We ran SevenNet-l3i5 (machine-learned potential) on CuAl5Se8 (space group F-43m) and found that its lowest optical-branch frequency at the BZ center (negative for an imaginary mode) is 78.52 cm-1. We ran PBEsol on fluorite-type nickel disilicide (-3% [001] uniaxial strain) and found that its lowest optical-branch frequency at the BZ center (negative for an imaginary mode) is 308.1 cm-1. When TiTaSi2 (space group Pm) is calculated with PBE, the lowest optical-branch frequency at the BZ center (negative for an imaginary mode) is -35.66 cm-1. When NbMoS4 (space group P-6m2) (+3% (0001) biaxial strain) is calculated with r2SCAN+D3(BJ)-ATM, the lowest optical-branch frequency at the BZ center (negative for an imaginary mode) is 24.23 cm-1. We ran vdW-DF-C09 on AgO4I (space group I-42m) (biaxially strained by +1% in the (001) plane, cell otherwise fixed) and found that its lowest optical-branch frequency at the BZ center (negative for an imaginary mode) is 75.82 cm-1. When MgAgAs-type LuAuSn is calculated with r²SCAN, the lowest optical-branch frequency at the BZ center (negative for an imaginary mode) is 131.6 cm-1. When RbBiO2 (space group R-3m) is calculated with SevenNet-l3i5 (machine-learned potential), the lowest optical-branch frequency at the BZ center (negative for an imaginary mode) is -94.98 cm-1. When wurtzite indium antimonide (+1% (11-20) biaxial strain) is calculated with PBE, the lowest optical-branch frequency at the BZ center (negative for an imaginary mode) is 30.74 cm-1. When Na3ScCl6 (space group P21/c) is calculated with PBE, the lowest optical-branch frequency at the BZ center (negative for an imaginary mode) is 28.65 cm-1 and the direction-averaged optical dielectric constant is 2.865. We ran SevenNet-l3i5 (machine-learned potential) on MoSi2-type Hf2Cu (space group I4/mmm) and found that its lowest optical-branch frequency at the BZ center (negative for an imaginary mode) is 96.49 cm-1. When WMoS2Se2 (space group Pm) (-1.5% (001) biaxial strain) is calculated with SevenNet-l3i5+D3(BJ) (machine-learned potential), the lowest optical-branch frequency at the BZ center (negative for an imaginary mode) is 104.2 cm-1. When TaTiSi (space group F-43m) is calculated with PBEsol, the lowest optical-branch frequency at the BZ center (negative for an imaginary mode) is 140.9 cm-1. When Co2RuSi6 (space group P-3m1) is calculated with PET-OMat-S (machine-learned potential), the lowest optical-branch frequency at the BZ center (negative for an imaginary mode) is 104.1 cm-1. When K3Sb (space group Fm-3m) (at 2 GPa) is calculated with PET-OMat-S+D3(BJ) (machine-learned potential), the lowest optical-branch frequency at the BZ center (negative for an imaginary mode) is 86.51 cm-1. When 3R-molybdenum ditelluride is calculated with LDA, the lowest optical-branch frequency at the BZ center (negative for an imaginary mode) is 121.5 cm-1. When CoCu (space group P-6m2) is calculated with PBEsol, the lowest optical-branch frequency at the BZ center (negative for an imaginary mode) is 122.7 cm-1. When HfNbCN (space group P4/mmm) (biaxially strained by +1.5% in the (001) plane, cell otherwise fixed) is calculated with PBEsol, the lowest optical-branch frequency at the BZ center (negative for an imaginary mode) is 168.4 cm-1. We ran PET-OMat-S (machine-learned potential) on NiAs-type TiSb (space group P63/mmc) and found that its lowest optical-branch frequency at the BZ center (negative for an imaginary mode) is 137.4 cm-1. We ran PBE+D3(BJ) on InBPSb (space group R3m) and found that its lowest optical-branch frequency at the BZ center (negative for an imaginary mode) is 63.96 cm-1. When BaSiN2 (space group P3m1) is calculated with MACE-MPA-0+D3(BJ) (machine-learned potential), the lowest optical-branch frequency at the BZ center (negative for an imaginary mode) is 112.4 cm-1. We ran PBEsol on WTiO4 (space group Imm2) and found that its lowest optical-branch frequency at the BZ center (negative for an imaginary mode) is 121.2 cm-1. When Ga3NSb2 (space group Imm2) is calculated with PBE, the lowest optical-branch frequency at the BZ center (negative for an imaginary mode) is 49.76 cm-1. We ran PBEsol on TiSi2O6 (space group C222) (+0.75% biaxial strain in the (001) plane) and found that its lowest optical-branch frequency at the BZ center (negative for an imaginary mode) is -35.49 cm-1, its direction-averaged optical dielectric constant is 2.766 and its isotropically averaged refractive index n(λ → ∞) is 1.663. We ran SevenNet-0 (machine-learned potential) on Ge2Si3C3Sn2 (space group R3m) and found that its lowest optical-branch frequency at the BZ center (negative for an imaginary mode) is 23.57 cm-1. We ran PET-OMAD-S (machine-learned potential) on ordered Ge0.2Si0.8C (space group P3m1) (at the lattice parameters of SnSi4C5) and found that its lowest optical-branch frequency at the BZ center (negative for an imaginary mode) is 127.5 cm-1. We ran LDA on B2NP (space group P3m1) (+1% biaxial strain in the (11-20) plane) and found that its lowest optical-branch frequency at the BZ center (negative for an imaginary mode) is 282.1 cm-1. When MgAgZn2 (space group Fm-3m) is calculated with PET-OMat-S (machine-learned potential), the lowest optical-branch frequency at the BZ center (negative for an imaginary mode) is 110.7 cm-1. When Sc3InAl2N6 (space group Cm) (-1.5% (001) biaxial strain) is calculated with PBEsol, the lowest optical-branch frequency at the BZ center (negative for an imaginary mode) is 144.4 cm-1. We ran PET-OMAD-S (machine-learned potential) on Cu6GaGe (space group Pmm2) and found that its lowest optical-branch frequency at the BZ center (negative for an imaginary mode) is 98.00 cm-1. When orthorhombic barium metaplumbate (+0.5% [100] uniaxial strain) is calculated with PET-OMAD-S (machine-learned potential), the lowest optical-branch frequency at the BZ center (negative for an imaginary mode) is 61.28 cm-1. We ran PBEsol on sulfur (space group P3121) and found that its lowest optical-branch frequency at the BZ center (negative for an imaginary mode) is 112.1 cm-1. We ran PBE on hexagonal-diamond germanium (space group P63/mmc) (+2.4% (10-10) biaxial strain) and found that its lowest optical-branch frequency at the BZ center (negative for an imaginary mode) is 54.18 cm-1.